Computed values

At the r2SCAN level, the (10-12) surface of ScTi2B4C (space group P63/mmc) shows a work function Φ of 4.0 eV.
At the PBEsol level, the (1 1 0) surface plane of B2 InPd shows a work function Φ of 4.6 eV.
According to r2SCAN, the (123̄8) surface plane of Re₂WTi (space group #166) has a work function Φ of 4.1 eV.
At the r2SCAN level, the (0 0 1) surface plane of Mg₁₀N (space group #12) shows a work function Φ of 3.9 eV.
At the r2SCAN+rVV10 level, the (2 3 0) surface plane of BiSc₂Te (space group #57) shows a work function Φ of 3.8 eV.
At the PBEsol level, the (2 0 1) surface plane of RhSm₂Ca₅ (space group #12) shows a work function Φ of 2.8 eV.
According to r2SCAN, the (10-10) surface of YAs (space group P63/mmc) has a work function Φ of 4.2 eV.
At the r2SCAN level, the (101̄2) surface plane of RuTc₃Y₂ (space group #194) shows a work function Φ of 3.3 eV.
At the r2SCAN level, the (0 1 0) surface plane of CuPd₃H₄ (space group #55) shows a work function Φ of 5.2 eV.
According to r2SCAN, the (011̄1) surface plane of Ga₂Pt₂Ge (space group #164) has a work function Φ of 4.4 eV.
At the r2SCAN+rVV10 level, the (1 0 0) surface plane of ZnCu₂S₆ (space group #58) shows a work function Φ of 5.3 eV.
At the r2SCAN level, the (01-13) surface of Hf3TaBe4Ge4 (space group P-3m1) shows a work function Φ of 4.4 eV.
At the r2SCAN level, the (0 1 0) surface plane of Cd₃Au₂ (space group #63) shows a work function Φ of 4.3 eV.
At the r2SCAN level, the (1 1 1) surface plane of Al₂CuRh (space group #225) shows a work function Φ of 4.3 eV.
At the r2SCAN level, the (10-11) surface of CoMn2N3 (space group P-3m1) shows a work function Φ of 4.0 eV.
According to PBEsol, the (11-20) surface of Fe4RuSi5 (space group R-3m) (no spin) has a work function Φ of 5.0 eV.
At the r2SCAN level, the (101̄0) surface plane of SnTi (space group #194) shows a work function Φ of 4.7 eV.
According to r2SCAN+rVV10, the (1 0 0) surface plane of AuPtTe₄ (space group #12) has a work function Φ of 4.8 eV.
At the r2SCAN+rVV10 level, the (0 0 1) surface plane of Ta₂HfSb (space group #131) shows a work function Φ of 4.2 eV.
According to r2SCAN, the (110) surface of Y3InN (space group Pm-3m) has a work function Φ of 2.7 eV.
At the r2SCAN level, the (112̄2) surface plane of low-temperature phase manganese bismuth (space group #194) shows a work function Φ of 4.2 eV.
At the r2SCAN level, the (0 3 1) surface plane of Ga₅Ta₁₀GeC₂ (space group #51) shows a work function Φ of 4.7 eV.
At the r2SCAN level, the (113) surface of Zr2Si3 (space group Pmmn) shows a work function Φ of 3.8 eV.
According to PBEsol, the (331) surface of ScRu2Sb (space group Fm-3m) has a work function Φ of 3.9 eV.